First-principles data

According to DD-PBE0, F_i in a-In$_2$O$_3$ (fluoride site at q = -1, F–In bond lengths 2.15 and 2.17 Å, Fermi level at the CBM, referenced to ½F$_2$) (remark: a learned potential made the glass; not checked against measurements; one site in one model) has an energy of formation for charge state -1 of -2.80 eV. According to rev-vdW-DF2, CH$_3$CCHCCH$_2$ adsorbate on the aluminum-terminated (001) face of θ-CuAl$_2$ (remark: this method missed its lab check) has a formation energy with CH$_4$(g) and H$_2$(g) as reference states of 4.47 eV. According to hybrid DFT (HSE06), an interstitial O2 molecule in amorphous In-Ga-Zn oxide (In:Ga:Zn = 2:1:2) (at a site beside a void where it rests at charge 0 as a triplet O2 molecule, with O bonded to no metal, and O bonded to Zn at 2.32 Å, Fermi level at the conduction band minimum, against O2 gas) (remark: a learned potential made the glass; not checked against measurements, and a related check on crystals missed; without dispersion; one site in one model) has an energy of formation for charge state 0 of 1.42 eV and an energy of formation for charge state -2 of 0.17 eV. According to RPBE//rev-vdW-DF2, SiF2CH3 adsorbed on Si-terminated hexagonal MoSi2(10-11) (remark: the same calculation in rev-vdW-DF2 missed its lab check; some starts fell apart, so it may be short-lived) has a formation energy w.r.t. CH$_4$(g) + SiH$_4$(g) + HF(g) + H$_2$(g) of -2.05 eV. At the rev-vdW-DF2 level, CoH surface species on a CoSi$_2$(111) slab with silicon termination (remark: this method missed its lab check) shows a formation energy referenced to solid cobalt and H$_2$ gas of -0.45 eV. At the r2SCAN+rVV10//rev-vdW-DF2 level, Ti(N(CH3)2)Cp adsorbed on Si/Ti-terminated C54-TiSi2(131) (axes a < b < c) (remark: the same calculation in rev-vdW-DF2 missed its lab check) shows a ΔE$_{form}$ (ref. Ti(s), CH$_4$(g), NH$_3$(g), H$_2$(g)) of 3.92 eV. According to HISS, substitutional F at the O site in amorphous InGaZnO$_4$ (at an O site originally bonded to Ga at 1.88 Å, Zn at 2.06 Å, Ga at 2.15 Å, In at 2.18 Å, Fermi level at the conduction band minimum, against ½F2 and ½O2) (remark: a learned potential made the glass; not checked against measurements; one site in one model; may include the glass's own relaxation) has an energy of formation for charge state +1 of -1.07 eV and an energy of formation for charge state -1 of 0.69 eV. According to DFT (r2SCAN), an interstitial O2 molecule in amorphous In-Ga-Zn oxide (In:Ga:Zn = 3:2:1) (at a site beside a void where it rests at charge 0 as a triplet O2 molecule, with O bonded to no metal, and O bonded to In at 2.39 Å, Fermi level at the conduction band minimum, against O2 gas) (remark: a learned potential made the glass; not checked against measurements, and a related check on crystals missed; without dispersion; one site in one model) has an energy of formation for charge state 0 of 1.06 eV, an energy of formation for charge state -1 of 0.48 eV and an energy of formation for charge state -2 of 0.05 eV. At the RPBE//rev-vdW-DF2 level, NH2 adsorbed on Ru(0001) precovered with 1.3 chd per nm² (1.59 nm² cell, chd: 1,3-cyclohexadiene) (remark: the same calculation in rev-vdW-DF2 missed its lab check on clean surfaces; the search may have missed a lower arrangement of the layer) shows a formation energy with NH$_3$(g) and H$_2$(g) as reference states of -0.05 eV. According to r2SCAN+rVV10//rev-vdW-DF2, Ir(CH$_2$CHCH$_2$)$_2$(CH$_2$CCH$_2$)* on Ir(111) (remark: the same calculation in rev-vdW-DF2 missed its lab check) has an energy of formation from Ir(s), CH$_4$(g) and H$_2$(g) of 7.49 eV. At the RPBE//rev-vdW-DF2 level, Al[N(CH$_3$)$_2$]2 adsorbed on Al$_3$Ti(110) terminated by a layer of Al atoms (remark: the same calculation in rev-vdW-DF2 missed its lab check) shows a ΔE$_{form}$ (ref. Al(s), CH$_4$(g), NH$_3$(g), H$_2$(g)) of 3.17 eV. At the r2SCAN+rVV10//rev-vdW-DF2 level, Mo(CO)3 adsorbate on Mo5Si3(110), Si-terminated (remark: the same calculation in rev-vdW-DF2 missed its lab check) shows a ΔE$_{form}$ (ref. Mo(s), CH$_4$(g), H$_2$O(g), H$_2$(g)) of 4.93 eV.